Relaxed structures from a DFT study of these cases:
- B on Si's site with added H near the interface of Si3N4 on Si(001)
- B on Si's site near the interface of Si3N4 on Si(001)

They can include metastable forms and reference structures, such as a clean host or a free molecule. Learned potentials proposed many of the starting structures, and made any amorphous part.

A periodic cell (BH18N72Si162, charge -1), relaxed in r2SCAN:
253
Lattice="11.5491 0 0 0 11.5491 0 0.5542 0.4135 28.1478" pbc="T T T"
N 6.864 3.531 0.031
Si 6.566 8.945 0.04
N 11.404 5.025 0.087
N 6.559 10.634 0.12
H 0.117 5.986 0.276
N 4.04 3.937 0.465
N 4.16 0.216 0.571
Si 9.716 0.454 0.802
Si 9.925 4.557 0.978
Si 9.721 8.466 0.97
Si 2.482 3.462 1.146
Si 5.644 3.801 1.218
Si 2.55 11.519 1.239
Si 2.82 7.726 1.34
Si 5.65 11.412 1.413
Si 5.217 7.833 1.552
Si 9.967 2.367 2.223
Si 2.127 5.666 2.358
Si 9.771 6.387 2.38
Si 5.889 5.809 2.521
Si 9.635 10.2 2.489
Si 5.993 1.917 2.582
Si 2.166 9.64 2.588
Si 2.268 1.807 2.708
Si 5.722 9.678 2.937
Si 8.036 2.162 3.736
Si 0.182 6.057 3.718
Si 0.2 2.148 3.798
Si 7.878 6.052 3.788
Si 0.099 9.88 3.785
Si 3.969 5.775 3.902
Si 7.83 9.846 3.967
Si 4.145 1.931 4.063
Si 3.846 9.735 4.231
Si 0.181 4.107 5.127
Si 7.93 4.078 5.134
Si 0.164 0.224 5.21
Si 7.894 0.27 5.241
Si 0.161 7.925 5.17
Si 4.047 3.927 5.315
Si 3.95 7.703 5.339
Si 7.858 7.887 5.267
Si 4.005 0.124 5.505
Si 9.827 4.058 6.541
Si 9.808 0.183 6.622
Si 2.063 4.03 6.581
Si 6.019 4.03 6.579
Si 2.02 7.848 6.638
Si 5.932 7.84 6.624
Si 9.808 7.861 6.601
Si 2.013 0.204 6.704
Si 6.011 0.189 6.701
Si 9.809 2.151 7.945
Si 5.973 2.147 8.003
Si 2.04 2.154 8.008
Si 2.053 5.929 7.982
Si 5.966 5.929 7.982
Si 9.81 5.936 7.981
Si 2.066 9.773 7.998
Si 5.97 9.762 7.998
Si 9.804 9.785 7.995
Si 7.903 2.15 9.345
Si 4.006 2.155 9.323
Si 4.007 5.95 9.31
Si 4.018 9.785 9.331
Si 11.688 2.151 9.376
Si 7.873 5.931 9.355
Si 11.72 5.917 9.378
Si 7.872 9.76 9.381
Si 11.725 9.765 9.392
Si 4.015 0.19 10.634
Si 7.861 0.205 10.661
Si 11.74 0.197 10.682
Si 3.996 4.069 10.715
Si 4.013 7.849 10.711
Si 7.852 4.044 10.77
Si 11.736 4.041 10.794
Si 7.866 7.822 10.758
Si 11.727 7.821 10.764
Si 2.129 0.263 12.035
Si 5.918 0.283 12.004
Si 9.796 11.684 11.986
Si 5.882 4.026 12.117
Si 9.794 4.063 12.113
Si 2.118 7.836 12.135
Si 5.915 7.833 12.114
Si 9.794 7.786 12.122
Si 2.135 4.025 12.165
Si 9.803 2.059 13.301
Si 2.085 9.864 13.337
Si 5.96 9.879 13.285
Si 9.794 9.764 13.365
Si 2.349 2.107 13.537
Si 5.67 2.128 13.507
Si 2.146 5.928 13.598
Si 5.872 5.91 13.557
Si 9.799 5.919 13.606
Si 7.793 2.023 14.519
Si 11.783 2.023 14.585
Si 4.044 10.056 14.599
Si 7.854 9.749 14.678
Si 11.713 9.787 14.715
B 4.016 2.147 14.811
Si 7.8 5.845 14.924
Si 11.769 5.922 14.989
Si 4.023 5.88 15.102
Si 4.114 8.204 15.949
Si 7.839 11.729 15.927
Si 4.002 0.461 16.006
Si 11.648 11.733 16.024
Si 7.869 3.736 16.076
Si 11.725 3.785 16.095
Si 7.763 7.873 16.145
Si 11.843 7.982 16.242
Si 4 3.59 16.367
H 9.611 9.79 17.136
Si 9.682 0.682 17.274
Si 9.802 3.154 17.267
Si 9.74 8.3 17.297
Si 5.977 11.724 17.343
Si 5.884 8.537 17.447
Si 2.373 8.681 17.384
Si 2.024 11.801 17.37
Si 6.152 3.205 17.611
Si 1.843 3.294 17.7
N 6.003 10.151 18.144
N 2.143 10.255 18.241
N 6.276 1.544 18.446
N 1.634 1.635 18.474
N 2.781 7.437 18.545
N 5.664 7.397 18.747
H 6.394 6.691 18.798
N 9.817 3.996 18.863
N 6.649 4.328 18.924
N 1.361 4.517 18.923
H 11.589 7.18 18.898
H 6.729 10.132 18.87
N 4.031 5.103 19.431
Si 4.189 6.834 19.398
N 11.148 9.892 19.424
Si 9.939 11.157 19.384
Si 1.364 7.334 19.529
Si 8.231 4.064 19.645
Si 9.838 8.713 19.601
Si 11.35 4.244 19.736
Si 1.265 10.152 19.766
Si 0.793 1.365 20.03
N 8.766 10.076 20.116
N 10.681 0.863 20.227
Si 6.423 1.683 20.193
Si 5.381 4.3 20.17
Si 2.483 4.892 20.247
H 10.06 1.649 20.386
N 1.642 8.736 20.541
N 7.832 2.617 20.598
N 0.516 2.922 20.644
N 5.116 2.705 20.692
N 1.755 6.332 20.808
N 1.606 11.534 20.796
H 4.01 10.238 20.868
N 9.313 7.76 20.979
H 6.148 8.676 21.012
N 8.401 5.046 21.066
N 4.167 7.172 21.182
N 10.963 5.063 21.254
N 6.005 0.561 21.496
Si 2.588 7.724 21.519
H 6.526 5.792 21.593
Si 8.365 9.216 21.585
N 5.793 5.096 21.658
Si 9.606 6.144 21.663
N 6.636 9.219 21.724
N 3.097 4.374 21.805
N 4 10.392 21.879
Si 11.259 3.484 22.026
Si 8.307 3.586 21.972
Si 4.898 1.795 22.143
Si 4.295 5.7 22.2
Si 2.663 11.472 22.214
Si 5.714 10.572 22.278
N 3.183 1.573 22.357
N 9.792 2.776 22.368
H 11.602 8.751 22.463
Si 2.513 3.105 22.822
H 11.035 11.562 22.795
N 11.318 7.972 23.046
N 2.42 8.078 23.108
N 0.828 3.038 23.206
N 8.973 9.536 23.225
N 9.296 6.411 23.406
N 7.999 3.805 23.691
N 5.449 2.029 23.809
Si 9.825 8.08 23.819
N 2.108 10.838 23.799
N 10.902 11.517 23.805
N 8.232 0.94 23.852
Si 9.113 2.412 23.887
N 4.226 5.94 23.91
Si 1.115 7.429 23.926
N 6.062 10.818 23.994
N 1.364 5.786 24.087
H 4.445 7.92 24.229
Si 9.237 11.075 24.171
Si 2.678 9.247 24.306
Si 6.596 0.877 24.435
N 3.087 3.522 24.367
H 0.599 5.273 24.513
Si 8.397 5.32 24.464
Si 2.832 5.197 24.737
N 4.311 8.817 24.687
Si 11.992 2.741 24.829
Si 0.809 11.536 24.767
N 7.048 6.294 24.88
Si 5.5 5.633 25.011
N 10.284 2.508 25.059
Si 4.472 2.789 25.06
N 1.416 8.431 25.323
Si 5.566 9.767 25.277
N 1.299 1.483 25.529
N 10.105 8.391 25.548
N 5.244 4.131 25.787
N 11.951 4.078 25.898
N 8.818 10.832 25.851
N 9.116 4.878 26.003
N 11.898 10.711 26.143
N 6.584 1.001 26.183
Si 10.309 3.716 26.24
N 3.932 1.726 26.31
N 6.99 8.834 26.278
Si 11.672 9.032 26.256
Si 8.828 9.219 26.349
Si 6.775 7.07 26.437
N 2.819 5.331 26.48
N 4.757 10.574 26.515
N 5.199 6.512 26.565
Si 2.312 1.713 26.936
Si 5.043 0.628 26.996
H 4.043 10.032 26.984
Si 8.009 11.932 27.027
Si 4.447 5.057 27.066
Si 1.42 4.571 27.154
H 10.259 3.248 27.623
Si 8.589 5.079 27.674
N 7.797 6.579 27.683
Si 12.003 11.072 27.822
N 9.041 1.32 27.899
N 2.062 3.178 27.935
N 11.608 9.244 28.025
N 2.043 11.88 27.993
H 7.756 2.975 28.126
H 8.389 7.308 28.07
H 2.992 8.325 28.056
N 8.849 8.998 28.061

A periodic cell (BH18N72Si162, net moment 1 μB), relaxed in r2SCAN:
253
Lattice="11.5491 0 0 0 11.5491 0 0.5542 0.4135 28.1478" pbc="T T T"
N 6.866 3.531 0.033
Si 6.566 8.946 0.037
N 11.409 5.023 0.095
N 6.563 10.635 0.125
H 0.112 5.988 0.27
N 4.041 3.936 0.466
N 4.161 0.216 0.574
Si 9.719 0.45 0.801
Si 9.926 4.555 0.977
Si 9.722 8.465 0.967
Si 2.483 3.458 1.145
Si 5.644 3.8 1.218
Si 2.552 11.519 1.239
Si 2.818 7.726 1.341
Si 5.651 11.411 1.414
Si 5.217 7.834 1.551
Si 9.967 2.365 2.226
Si 2.128 5.666 2.362
Si 9.771 6.386 2.384
Si 5.888 5.809 2.522
Si 9.635 10.196 2.493
Si 5.994 1.917 2.584
Si 2.164 9.638 2.591
Si 2.269 1.807 2.712
Si 5.721 9.675 2.94
Si 8.037 2.161 3.738
Si 0.183 6.054 3.719
Si 0.202 2.147 3.799
Si 7.878 6.051 3.789
Si 0.097 9.879 3.786
Si 3.97 5.772 3.906
Si 7.828 9.846 3.969
Si 4.147 1.93 4.064
Si 3.844 9.736 4.233
Si 0.18 4.107 5.132
Si 7.931 4.077 5.136
Si 0.163 0.224 5.212
Si 7.895 0.27 5.243
Si 0.16 7.924 5.173
Si 4.047 3.926 5.32
Si 3.952 7.7 5.342
Si 7.858 7.885 5.27
Si 4.005 0.122 5.509
Si 9.827 4.057 6.543
Si 9.808 0.182 6.623
Si 2.063 4.029 6.584
Si 6.021 4.028 6.581
Si 2.019 7.85 6.639
Si 5.933 7.839 6.627
Si 9.806 7.861 6.602
Si 2.012 0.205 6.705
Si 6.012 0.187 6.701
Si 9.809 2.149 7.947
Si 5.973 2.144 8.004
Si 2.039 2.152 8.01
Si 2.054 5.929 7.985
Si 5.966 5.926 7.985
Si 9.809 5.936 7.983
Si 2.066 9.776 7.999
Si 5.97 9.762 7.999
Si 9.804 9.787 7.995
Si 7.903 2.148 9.345
Si 4.006 2.154 9.322
Si 4.007 5.951 9.31
Si 4.018 9.784 9.329
Si 11.687 2.151 9.375
Si 7.875 5.93 9.357
Si 11.718 5.918 9.379
Si 7.873 9.758 9.38
Si 11.722 9.766 9.391
Si 4.014 0.188 10.63
Si 7.859 0.203 10.661
Si 11.741 0.199 10.681
Si 3.995 4.067 10.711
Si 4.012 7.849 10.707
Si 7.85 4.039 10.77
Si 11.735 4.04 10.792
Si 7.867 7.823 10.757
Si 11.729 7.826 10.764
Si 2.13 0.263 12.032
Si 5.916 0.281 12.002
Si 9.796 11.684 11.986
Si 5.88 4.028 12.114
Si 9.793 4.065 12.113
Si 2.119 7.835 12.132
Si 5.913 7.83 12.108
Si 9.795 7.787 12.122
Si 2.135 4.029 12.16
Si 9.8 2.059 13.298
Si 2.084 9.865 13.332
Si 5.961 9.873 13.277
Si 9.796 9.767 13.362
Si 2.349 2.111 13.527
Si 5.664 2.125 13.499
Si 2.145 5.929 13.592
Si 5.87 5.91 13.552
Si 9.799 5.92 13.603
Si 7.785 2.026 14.52
Si 11.788 2.027 14.583
Si 4.046 10.051 14.595
Si 7.85 9.746 14.675
Si 11.717 9.783 14.716
B 4.012 2.151 14.812
Si 7.798 5.847 14.92
Si 11.77 5.922 14.985
Si 4.022 5.879 15.097
Si 4.115 8.198 15.943
Si 7.846 11.727 15.917
Si 4.005 0.46 15.989
Si 11.642 11.736 16.012
Si 7.869 3.74 16.073
Si 11.723 3.789 16.091
Si 7.768 7.872 16.14
Si 11.841 7.979 16.239
Si 3.999 3.597 16.363
H 9.608 9.791 17.127
Si 9.683 0.683 17.276
Si 9.802 3.158 17.266
Si 9.74 8.303 17.301
Si 5.977 11.726 17.349
Si 5.884 8.532 17.442
Si 2.375 8.679 17.382
Si 2.027 11.802 17.373
Si 6.152 3.209 17.613
Si 1.841 3.299 17.701
N 6.003 10.149 18.132
N 2.135 10.256 18.231
N 6.274 1.543 18.441
N 1.631 1.635 18.464
N 2.781 7.437 18.54
N 5.663 7.394 18.739
H 6.396 6.692 18.8
N 9.816 3.997 18.859
N 6.648 4.327 18.922
N 1.36 4.518 18.919
H 11.593 7.182 18.892
H 6.689 10.127 18.896
N 4.03 5.101 19.427
Si 4.189 6.832 19.398
N 11.147 9.893 19.421
Si 9.938 11.157 19.389
Si 1.365 7.334 19.528
Si 8.231 4.064 19.646
Si 9.835 8.715 19.605
Si 11.349 4.245 19.737
Si 1.264 10.153 19.768
Si 0.795 1.367 20.032
N 8.766 10.078 20.119
N 10.682 0.869 20.217
Si 6.425 1.683 20.198
Si 5.379 4.299 20.171
Si 2.484 4.891 20.248
H 10.061 1.652 20.39
N 1.647 8.737 20.536
N 7.835 2.616 20.594
N 0.52 2.924 20.643
N 5.116 2.702 20.689
N 1.756 6.332 20.806
N 1.609 11.536 20.791
H 4.011 10.239 20.869
N 9.31 7.76 20.977
H 6.136 8.652 21.042
N 8.402 5.046 21.065
N 4.168 7.172 21.178
N 10.964 5.064 21.253
N 6.005 0.56 21.496
Si 2.589 7.725 21.519
H 6.528 5.789 21.592
Si 8.362 9.215 21.589
N 5.793 5.096 21.655
Si 9.606 6.145 21.665
N 6.635 9.219 21.727
N 3.099 4.374 21.804
N 4 10.393 21.88
Si 11.26 3.484 22.028
Si 8.309 3.586 21.973
Si 4.898 1.795 22.144
Si 4.296 5.7 22.201
Si 2.664 11.473 22.218
Si 5.713 10.572 22.282
N 3.183 1.574 22.356
N 9.794 2.773 22.365
H 11.603 8.762 22.478
Si 2.515 3.106 22.824
H 11.036 11.562 22.797
N 11.317 7.97 23.043
N 2.42 8.078 23.106
N 0.829 3.038 23.207
N 8.974 9.536 23.225
N 9.297 6.412 23.405
N 8.001 3.805 23.69
N 5.45 2.03 23.809
Si 9.826 8.079 23.82
N 2.107 10.839 23.799
N 10.902 11.519 23.807
N 8.232 0.94 23.852
Si 9.114 2.412 23.887
N 4.228 5.941 23.91
Si 1.114 7.427 23.924
N 6.062 10.82 23.996
N 1.366 5.785 24.085
H 4.446 7.92 24.233
Si 9.237 11.076 24.172
Si 2.678 9.246 24.307
Si 6.597 0.879 24.437
N 3.088 3.523 24.368
H 0.601 5.271 24.512
Si 8.397 5.322 24.464
Si 2.833 5.198 24.737
N 4.31 8.819 24.688
Si 11.993 2.742 24.83
Si 0.81 11.537 24.769
N 7.049 6.296 24.88
Si 5.501 5.634 25.012
N 10.284 2.51 25.06
Si 4.473 2.79 25.061
N 1.415 8.43 25.32
Si 5.565 9.768 25.279
N 1.3 1.484 25.53
N 10.106 8.391 25.549
N 5.245 4.132 25.788
N 11.951 4.08 25.899
N 8.82 10.833 25.852
N 9.115 4.88 26.003
N 11.901 10.71 26.144
N 6.586 1.002 26.185
Si 10.309 3.719 26.24
N 3.933 1.727 26.312
N 6.991 8.835 26.281
Si 11.673 9.031 26.255
Si 8.829 9.22 26.35
Si 6.776 7.07 26.438
N 2.82 5.331 26.481
N 4.759 10.574 26.52
N 5.2 6.513 26.566
Si 2.313 1.714 26.936
Si 5.045 0.629 26.997
H 4.04 10.034 26.983
Si 8.011 11.933 27.028
Si 4.448 5.057 27.066
Si 1.422 4.571 27.155
H 10.256 3.255 27.625
Si 8.589 5.08 27.674
N 7.796 6.58 27.687
Si 12.006 11.07 27.822
N 9.043 1.32 27.903
N 2.064 3.178 27.938
N 11.61 9.242 28.026
N 2.044 11.881 27.996
H 7.755 2.975 28.124
H 8.391 7.309 28.069
H 2.987 8.32 28.059
N 8.85 8.998 28.062

A periodic cell (BH18N72Si162, charge +1), relaxed in r2SCAN:
253
Lattice="11.5491 0 0 0 11.5491 0 0.5542 0.4135 28.1478" pbc="T T T"
N 6.869 3.532 0.035
Si 6.566 8.947 0.035
N 11.416 5.017 0.104
N 6.567 10.638 0.129
H 0.105 5.99 0.26
N 4.042 3.932 0.467
N 4.162 0.216 0.577
Si 9.723 0.444 0.801
Si 9.929 4.551 0.974
Si 9.723 8.465 0.961
Si 2.485 3.453 1.142
Si 5.645 3.799 1.216
Si 2.553 11.519 1.238
Si 2.816 7.726 1.342
Si 5.652 11.411 1.413
Si 5.216 7.835 1.55
Si 9.966 2.362 2.232
Si 2.128 5.665 2.365
Si 9.77 6.384 2.388
Si 5.886 5.809 2.522
Si 9.634 10.188 2.501
Si 5.995 1.918 2.587
Si 2.162 9.635 2.595
Si 2.27 1.807 2.717
Si 5.721 9.672 2.942
Si 8.037 2.159 3.741
Si 0.183 6.051 3.719
Si 0.204 2.144 3.801
Si 7.878 6.049 3.789
Si 0.095 9.878 3.787
Si 3.97 5.77 3.907
Si 7.825 9.846 3.972
Si 4.149 1.929 4.066
Si 3.842 9.738 4.233
Si 0.179 4.106 5.137
Si 7.93 4.077 5.14
Si 0.161 0.224 5.216
Si 7.896 0.27 5.246
Si 0.158 7.922 5.177
Si 4.047 3.924 5.325
Si 3.954 7.697 5.345
Si 7.857 7.883 5.273
Si 4.005 0.12 5.513
Si 9.827 4.055 6.546
Si 9.807 0.182 6.624
Si 2.063 4.028 6.586
Si 6.023 4.027 6.584
Si 5.934 7.839 6.629
Si 2.018 7.852 6.639
Si 9.804 7.861 6.603
Si 2.011 0.206 6.706
Si 6.013 0.186 6.702
Si 5.972 2.14 8.005
Si 9.808 2.147 7.95
Si 2.039 2.151 8.012
Si 2.054 5.929 7.986
Si 5.964 5.924 7.988
Si 9.808 5.936 7.985
Si 2.066 9.778 8.001
Si 5.971 9.762 8.001
Si 9.804 9.788 7.997
Si 7.903 2.147 9.346
Si 4.007 2.153 9.322
Si 4.007 5.952 9.31
Si 4.018 9.783 9.329
Si 11.685 2.152 9.376
Si 7.876 5.93 9.358
Si 11.716 5.921 9.38
Si 7.874 9.758 9.38
Si 11.72 9.766 9.391
Si 4.013 0.187 10.628
Si 7.858 0.201 10.661
Si 11.742 0.2 10.68
Si 3.993 4.065 10.708
Si 4.011 7.85 10.705
Si 7.847 4.036 10.769
Si 11.735 4.04 10.791
Si 7.867 7.824 10.756
Si 11.73 7.83 10.763
Si 2.13 0.262 12.031
Si 5.914 0.279 12
Si 9.796 11.684 11.985
Si 5.879 4.03 12.112
Si 9.791 4.068 12.112
Si 2.121 7.834 12.131
Si 5.912 7.828 12.104
Si 9.796 7.787 12.121
Si 2.134 4.032 12.156
Si 9.798 2.061 13.296
Si 2.084 9.865 13.329
Si 5.962 9.869 13.27
Si 9.798 9.769 13.359
Si 2.348 2.114 13.519
Si 5.66 2.124 13.493
Si 5.87 5.91 13.548
Si 2.144 5.931 13.588
Si 9.798 5.922 13.601
Si 7.778 2.03 14.52
Si 11.791 2.03 14.581
Si 4.048 10.047 14.594
Si 7.848 9.745 14.672
Si 11.721 9.78 14.716
B 4.009 2.154 14.813
Si 7.795 5.849 14.918
Si 11.772 5.922 14.982
Si 4.022 5.878 15.093
Si 4.116 8.193 15.939
Si 7.852 11.726 15.908
Si 4.006 0.461 15.976
Si 11.637 11.739 16.004
Si 7.869 3.745 16.07
Si 11.722 3.793 16.087
Si 7.772 7.873 16.136
Si 11.84 7.978 16.237
Si 3.999 3.603 16.36
H 9.605 9.792 17.12
Si 9.684 0.685 17.277
Si 9.802 3.162 17.266
Si 9.741 8.305 17.303
Si 2.03 0.254 17.374
Si 5.885 8.53 17.442
Si 2.378 8.678 17.381
Si 5.977 11.729 17.352
Si 6.153 3.212 17.615
Si 1.841 3.302 17.702
N 6.002 10.152 18.123
N 2.131 10.257 18.223
N 6.274 1.544 18.437
N 1.629 1.636 18.456
N 2.783 7.437 18.535
N 5.663 7.399 18.739
H 6.406 6.71 18.821
N 9.816 3.998 18.856
N 6.648 4.328 18.92
N 1.359 4.519 18.916
H 11.596 7.185 18.887
H 6.648 10.127 18.921
N 4.03 5.1 19.424
Si 4.19 6.832 19.398
N 11.147 9.894 19.418
Si 9.938 11.156 19.393
Si 1.367 7.334 19.527
Si 8.231 4.065 19.647
Si 9.835 8.716 19.608
Si 11.349 4.247 19.738
Si 1.263 10.154 19.77
Si 0.796 1.368 20.034
N 8.767 10.08 20.12
N 10.683 0.874 20.209
Si 6.426 1.683 20.202
Si 5.379 4.299 20.172
Si 2.485 4.891 20.248
H 10.062 1.655 20.391
N 1.651 8.738 20.531
N 7.837 2.616 20.591
N 0.524 2.926 20.642
N 5.116 2.701 20.686
N 1.757 6.333 20.803
N 1.611 11.538 20.787
H 4.011 10.238 20.87
N 9.308 7.759 20.975
N 8.403 5.045 21.064
H 6.128 8.637 21.058
N 4.17 7.172 21.176
N 10.964 5.064 21.251
N 6.006 0.559 21.495
Si 2.591 7.726 21.518
H 6.532 5.785 21.595
Si 8.36 9.214 21.591
N 5.793 5.096 21.654
Si 9.607 6.146 21.665
N 6.633 9.219 21.725
N 3.101 4.374 21.803
N 4 10.392 21.88
Si 11.262 3.484 22.028
Si 8.311 3.585 21.973
Si 4.898 1.794 22.144
Si 4.297 5.7 22.203
Si 2.665 11.473 22.219
Si 5.712 10.57 22.283
N 3.183 1.574 22.355
N 9.796 2.771 22.364
H 11.603 8.769 22.487
Si 2.515 3.106 22.825
H 11.037 11.561 22.798
N 11.316 7.969 23.041
N 2.42 8.077 23.105
N 0.83 3.038 23.207
N 8.974 9.536 23.226
N 9.297 6.412 23.404
N 8.003 3.805 23.689
N 5.451 2.029 23.808
Si 9.826 8.078 23.82
N 2.107 10.838 23.798
N 10.902 11.519 23.808
N 8.232 0.94 23.851
Si 9.115 2.411 23.887
N 4.228 5.941 23.91
Si 1.114 7.426 23.922
N 6.062 10.82 23.997
N 1.366 5.783 24.084
H 4.446 7.921 24.235
Si 9.238 11.076 24.171
Si 2.678 9.246 24.306
Si 6.598 0.879 24.436
N 3.089 3.523 24.369
H 0.6 5.27 24.51
Si 8.396 5.323 24.463
Si 2.833 5.198 24.738
N 4.309 8.82 24.689
Si 11.993 2.741 24.831
Si 0.81 11.536 24.768
N 7.05 6.298 24.881
Si 5.502 5.634 25.012
N 10.284 2.51 25.061
Si 4.475 2.79 25.06
N 1.415 8.429 25.319
Si 5.565 9.769 25.28
N 1.3 1.483 25.532
N 10.105 8.39 25.549
N 5.248 4.132 25.788
N 11.951 4.079 25.902
N 8.822 10.834 25.854
N 9.115 4.883 26.003
N 11.902 10.709 26.145
N 6.588 1.002 26.186
Si 10.308 3.721 26.238
N 3.935 1.727 26.313
N 6.992 8.837 26.284
Si 11.673 9.029 26.253
Si 8.83 9.22 26.349
Si 6.776 7.07 26.439
N 2.821 5.33 26.482
N 4.763 10.572 26.525
N 5.201 6.513 26.569
Si 2.315 1.712 26.934
Si 5.046 0.629 26.996
H 4.037 10.036 26.98
Si 8.013 11.934 27.026
Si 4.449 5.055 27.065
Si 1.424 4.569 27.155
H 10.247 3.261 27.626
Si 8.588 5.083 27.672
N 7.794 6.582 27.691
Si 12.009 11.065 27.822
N 9.046 1.317 27.909
N 2.065 3.176 27.939
N 11.612 9.239 28.026
N 2.044 11.882 27.999
H 7.755 2.976 28.121
H 8.393 7.311 28.069
H 2.982 8.317 28.06
N 8.851 9 28.063
